When V_O with added N near the a-Al2O3/a-InGa3Zn2O8 interface (1.1 Å into the a-InGa3Zn2O8 from interface 1) is calculated with TASK (remark: one site in one model; a metastable level in HSE06; the glass itself may hold the carrier; the same calculation in HSE06 missed its lab check), the 0/-1 CTL referenced to the VBM of amorphous InGa3Zn2O8 is 0.56 eV.